Computed values

| compound | space group | case | theory | remark | result |
|---|---|---|---|---|---|
| tetragonal Cu2SrSiS4 | I-42m, #121 | (100) face, film thickness 6.1 Å | HSE | - | ionization potential 5.71 eV |
| tetragonal RuWV | P4/nmm, #129 | - | r²SCAN | - | volume 14.4 Å³ per atom |
| CeNi2Ge2 | I4/mmm | (100) surface, 4.1 Å film | GGA-PBEsol | - | mean distance to the nearest neighbour 2.384 Å; distance between the film's outermost nuclei 2.662 Å; shortest distance between two atoms 2.324 Å |
| monoclinic NiMgP2O7 | C2, #5 | - | r2SCAN-L | - | largest spin moment on one atom 1.688 μB |
| orthorhombic Al2In3PAs4 | Imm2, #44 | (100) face, film thickness 4.1 Å | OFR2 | doubtful: it includes the strain energy of another functional's geometry | surface energy 0.58 J/m² |
| Cu2MgSe2 | - | (11-20) slab, film thickness ~8 Å, plane indexed on the ordered lattice, Te replacing the outermost Se atoms | r²SCAN | - | computed smallest direct gap 0.993 eV |
| tetragonal CoGa3Zr8 | P422, #89 | - | r²SCAN | - | density 6.950 g/cm³; mean distance to the nearest neighbour 2.764 Å; lattice constant a 6.664 Å; lattice constant c 5.369 Å; mean distance from Co to its 10 nearest neighbours 2.780 Å; mean distance from Ga to its 10 nearest neighbours 2.827 Å |
| orthorhombic GaInNSb | Pmn21, #31 | (100) face, film thickness 5.7 Å | HSE | doubtful: it includes the strain energy of another functional's geometry | surface energy 0.44 J/m² |